First-principles data

The (001) surface of CsGaSBr2 in C2/m was studied in r2SCAN, where its surface energy equals 0.07 J/m^2. The (101) surface of Au8Si3 in Ibam was studied in r2SCAN (remark: perhaps lowered by a distortion), where its surface energy equals 0.27 J/m^2. Within r²SCAN+rVV10, the (10-10) surface of KSiAs in P63mc is found to have a surface energy of 0.58 J/m^2. Within r2SCAN, the (121) surface of TiTa2O4N2 in P-1 is found to have a surface energy of 1.31 J/m^2. Within r²SCAN+rVV10, K$_{3}$Mo$_{2}$O$_{7}$Br(11$\bar{2}$1) in P6$_{3}$/mmc (remark: perhaps lowered by a distortion) is found to have a surface energy of 0.21 J/m^2. Within r²SCAN+rVV10, Cu$_{2}$Se$_{3}$(111) in Fdd2 is found to have a surface energy of 0.23 J/m^2. ZnPd$_{3}$Se$_{4}$(221) in P$\bar{4}$3n was studied in r2SCAN, where its surface energy equals 0.83 J/m^2. V$_{2}$Mo$_{3}$H(118) in I$\bar{4}$m2 was studied in r2SCAN, where its surface energy equals 2.93 J/m^2. KCo$_{2}$Al$_{8}$Si(100) in Cmmm (NM calculation) was studied in r2SCAN, where its surface energy equals 1.40 J/m^2. SrAgAs(10$\bar{1}$2) in P6$_{3}$/mmc was studied in r²SCAN+rVV10, where its surface energy equals 0.91 J/m^2. Within r2SCAN, NiPtO$_{3}$(0001) in R3c (remark: may be polar) is found to have a surface energy of 1.58 J/m^2. YZrPd$_{6}$(110) in Fm$\bar{3}$m was studied in r2SCAN, where its surface energy equals 1.83 J/m^2. Bi$_{3}$Ti$_{3}$O$_{11}$(011) in P2/c was studied in r2SCAN, where its surface energy equals 0.83 J/m^2. TlS(210) in Fm$\bar{3}$m was studied in PBEsol, where its surface energy equals 0.29 J/m^2. The (10-14) surface of YAlF6 in R-3 was studied in r2SCAN, where its surface energy equals 0.94 J/m^2. CaZnAlSbO$_{6}$(210) in P4$_{2}$/n was studied in r2SCAN, where its surface energy equals 1.59 J/m^2.